r2SCAN gives LaRu2Si2 in I4/mmm an energy to precipitate solid elemental La of 2.08 eV per La atom.